First-principles data

Crystal, Space group, Method, DFT band gap of the zinc-blende phase [eV]
rock-salt lithium bromide, "Fm-3m, no. 225", the relaxation of a second structure type (r²SCAN), 5.65